First-principles data

r2SCAN+rVV10 run on non-crystalline Sb54Te46 (remark: a learned potential made the glass) finished: mass per unit volume = 5.96 g cm⁻³
r2SCAN+rVV10 run on amorphous Ge22Te70Se8 (remark: a learned potential made the glass) finished: density (d) = 5.350 g cm⁻³, elastic modulus (E) = 19.697 GPa, mean coordination number = 2.580, average bond distance = 2.678 Å, formation energy relative to the pure elements = 0.046 eV per atom